Rh(CO)4 + H2O abstraction channel of the gas-phase RhH(CO)4 + OH reaction / CCSD(T)//ωB97X-D3(BJ) (remark: the same calculation in ωB97M-V missed its lab check on transition metals' reaction enthalpies) / enthalpy of reaction at 298 K -201.9 kJ/mol
gas-phase oxidative addition of SiH2Cl2 to IrH(CO)3 to form IrH2(SiHCl2)(CO)3 / CCSD(T)//ωB97X-D3(BJ) (remark: the same calculation in ωB97M-V missed its lab check on transition metals' reaction enthalpies) / enthalpy of reaction at 298 K -135.9 kJ/mol
gas-phase reaction BH2OC(CF3)(CHC(CF3)(O)) → BOC(CF3)(CHC(CF3)(O)) + H2 / CCSD(T)//PBE0-D3(BJ) (remark: not checked against measurements) / reaction enthalpy at 298 K 212.5 kJ/mol
gas-phase reaction SiH3(GeH3) → SiH2 + GeH4 / r²SCAN-D4//PBE0-D3(BJ) / reaction enthalpy at 298 K 260.9 kJ/mol
the gas-phase oxidative addition RhCp(CO) + CH3OH → RhH(CH3O)Cp(CO) / r²SCAN-D4//ωB97X-D3(BJ) (remark: the same calculation in ωB97M-V missed its lab check on transition metals' reaction enthalpies) / enthalpy of reaction at 298 K -80.8 kJ/mol
gas-phase reaction BH2I → BHI + H / optB88-vdW//PBE0-D3(BJ) (remark: not checked against measurements) / reaction enthalpy at 298 K 423.8 kJ/mol
TaF4 + SiH3F abstraction channel of the gas-phase TaF5 + SiH3 reaction / ωB97M-V//ωB97X-D3(BJ) (remark: this method missed its lab check on transition metals' reaction enthalpies; strong spin-orbit coupling is left out) / enthalpy of reaction at 298 K -56.9 kJ/mol / reaction Gibbs energy ΔrG at 100 °C and 1 bar -61.5 kJ/mol / reaction Gibbs energy ΔrG at 200 °C and 1 bar -62.7 kJ/mol / reaction Gibbs energy ΔrG at 300 °C and 1 bar -63.8 kJ/mol / reaction Gibbs energy ΔrG at 400 °C and 1 bar -64.9 kJ/mol
gas-phase ligand-exchange reaction RhCl(CO)2 + BH3 → RhH(CO)2 + BH2Cl / CCSD(T)//ωB97X-D3(BJ) (remark: not checked against measurements) / enthalpy of reaction at 298 K -13.4 kJ/mol
silyl-transfer reaction SiH(CH3)3 + Si2H6 → CH3SiH(CH3)SiH3 + SiH3CH3 in the gas phase / r²SCAN-D4//ωB97X-D3(BJ) (remark: not checked against measurements) / enthalpy of reaction at 298 K 7.2 kJ/mol
gas-phase reaction TaHI4 → TaI3 + HI / PBE0-D3(BJ) (remark: not checked against measurements) / reaction enthalpy at 298 K 239.6 kJ/mol / entropy change of the reaction at 298 K and 1 bar 173 J/(mol K)
gas-phase reaction AlCl2(NHiPr) → AlCl2(NH2) + propene / CCSD(T)//PBE0-D3(BJ) (remark: not checked against measurements) / reaction enthalpy at 298 K 62.7 kJ/mol
gas-phase reaction CH3CH2CH2CH3 → CH3CHCHCH3 + H2 / rev-vdW-DF2//PBE0-D3(BJ) (remark: not checked against measurements) / reaction enthalpy at 298 K 104.1 kJ/mol
gas-phase reaction Se(OMe)2 + NH3 → Se(NH2)(OMe) + MeOH / ωB97M(2)//PBE0-D3(BJ) (remark: not checked against measurements) / reaction enthalpy at 298 K -2.1 kJ/mol
silyl-transfer reaction TaI5 + SiH4 → Ta(SiH3)I4 + HI in the gas phase / r²SCAN-D4//ωB97X-D3(BJ) (remark: not checked against measurements) / enthalpy of reaction at 298 K 102.7 kJ/mol
gas-phase reaction Mo(NEt2)4 → MoH(NEt2)3 + EtN=CHMe / r²SCAN-D4//PBE0-D3(BJ) (remark: not checked against measurements; a ground state's spin is unsure) / reaction enthalpy at 298 K 137.9 kJ/mol
gas-phase reaction PtMe2(cod) + NH3 → PtMe(NH2)(cod) + CH4, cod: 1,5-cyclooctadiene / PBE0-D3(BJ) (remark: not checked against measurements) / reaction enthalpy at 298 K -16.4 kJ/mol / entropy change of the reaction at 298 K and 1 bar -10 J/(mol K)
the gas-phase reaction WO2I2 + SiH4 → WO2HI + SiH3I / PBE0-D3(BJ) (remark: not checked against measurements) / reaction enthalpy at 298 K 55.1 kJ/mol / entropy change of the reaction at 298 K and 1 bar 27 J/(mol K)
the gas-phase reaction Ga(iPr)3 + HF → Ga(iPr)2F + C3H8 / ωB97M(2)//PBE0-D3(BJ) / reaction enthalpy at 298 K -135.3 kJ/mol
gas-phase reaction Al(CH3)2F → Al(CH3)F + CH3 / rev-vdW-DF2//PBE0-D3(BJ) (remark: not checked against measurements) / reaction enthalpy at 298 K 328.7 kJ/mol
gas-phase reaction MoO2Br2 + B(OH)(OSiH3)2 → MoO2(OB(OSiH3)2)Br + HBr, second reactant: a molecular model of boron's hydroxyl; surface modeled: silica / ωB97M-V//ωB97X-D3(BJ) (remark: not checked against measurements) / enthalpy of reaction at 298 K 19.6 kJ/mol / reaction Gibbs energy ΔrG at 100 °C and 1 bar 29.5 kJ/mol / reaction Gibbs energy ΔrG at 200 °C and 1 bar 33.2 kJ/mol / reaction Gibbs energy ΔrG at 300 °C and 1 bar 37.0 kJ/mol / reaction Gibbs energy ΔrG at 400 °C and 1 bar 40.9 kJ/mol
gas-phase reaction GeH3(OEt) → GeH3(OH) + C2H4 / r²SCAN-D4//PBE0-D3(BJ) (remark: not checked against measurements) / reaction enthalpy at 298 K 65.1 kJ/mol
gas-phase ligand exchange Pt(CH3)3Cp + AlH3 → PtH(CH3)2Cp + AlH2(CH3) / PBE0-D3(BJ)//ωB97X-D3(BJ) (remark: not checked against measurements) / enthalpy of reaction at 298 K -60.1 kJ/mol
gas-phase reaction GaH2(tBu) → GaH3 + Me2C=CH2 / ωB97M-V//PBE0-D3(BJ) (remark: not checked against measurements) / reaction enthalpy at 298 K 80.4 kJ/mol / ΔrG (298 K, 1 bar) 42 kJ/mol / ΔrG (500 K, 1 bar) 14 kJ/mol / ΔrG (700 K, 1 bar) -12 kJ/mol
gas-phase reaction Ru(hfac)2 + H2O → Ru(OH)(hfac) + Hhfac, hfac: hexafluoroacetylacetonato / ωB97M(2)//PBE0-D3(BJ) (remark: not checked against measurements; a ground state's spin is unsure) / reaction enthalpy at 298 K 176.4 kJ/mol